Computed values

## a-Si$_{3}$N$_{4}$ with 4.3 F/nm² and 4.3 NH/nm², tricarbonyl(trimethylenemethane)ruthenium adsorbed, supercell area of 1.16 nm²
rev-vdW-DF2//r2SCAN+rVV10 results
remark: not checked against measurements; one patch of a glass that a learned potential made; the slab has a lower form
molecular adsorption energy, E(surface + molecule) − E(surface) − E(molecule): -0.59 eV

## OH-terminated amorphous SiO$_{2}$ (4.1 OH nm⁻²), tetrakis(dimethylamido)hafnium adsorbed on a full inhibitor layer of acetic acid (bound by AcOH + OH* → C2H3O2* + H2O; 3.4 per nm²), supercell area of 1.45 nm²
optB88-vdW//r2SCAN+rVV10 results
remark: not checked against measurements; one patch of a glass that a learned potential made; the slab has a lower form
molecular adsorption energy, E(surface + molecule) − E(surface) − E(molecule): -1.27 eV

## Ru (0001), bare, trichloro(cyclopentadienyl)hafnium adsorbed on a full inhibitor layer of butanethiol (bound by BuSH → C4H9S* + ½ H2; 5.7 per nm²), supercell area of 1.57 nm²
r2SCAN+rVV10 results
remark: not checked against measurements
molecular adsorption energy, E(surface + molecule) − E(surface) − E(molecule): -0.46 eV

## W (110), bare, MoCl5 adsorbed on a full inhibitor layer of dichlorodimethylsilane (bound by SiMe2Cl2 → SiC2H6* + 2 Cl*; 2.0 per nm²), less one molecule per cell,, supercell area of 1.48 nm²
rev-vdW-DF2//r2SCAN+rVV10 results
remark: not checked against measurements; the inhibitors move aside, over an unknown barrier
molecular adsorption energy, E(surface + molecule) − E(surface) − E(molecule): -6.11 eV

## OH-terminated amorphous Al$_{2}$O$_{3}$ (7.2 OH nm⁻²), MoCl5 adsorbed on a full inhibitor layer of butanoic acid (bound by nPrCOOH + OH* → C4H7O2* + H2O; 4.5 per nm²), supercell area of 1.11 nm²
HSE06-D3(BJ)//r2SCAN+rVV10 results
remark: not checked against measurements; one patch of a glass that a learned potential made; the slab has a lower form
molecular adsorption energy, E(surface + molecule) − E(surface) − E(molecule): -0.58 eV

## clean TiN(100), RuO4 adsorbed on a full inhibitor layer of benzotriazole (bound by benzotriazole → C6H4N3* + ½ H2; 5.0 per nm²), supercell area of 1.78 nm²
rev-vdW-DF2//r2SCAN+rVV10 results
remark: not checked against measurements; it binds more strongly between the inhibitors; the adsorbed precursor is ionized, so this holds only at about one per cell
molecular adsorption energy, E(surface + molecule) − E(surface) − E(molecule): -0.66 eV